Calculated properties

Calculations on Sc5CSe4 (I4/m) with r2SCAN+SOC yield a density of states within about 0.4 eV of the Fermi level of 0.466 states/eV per atom.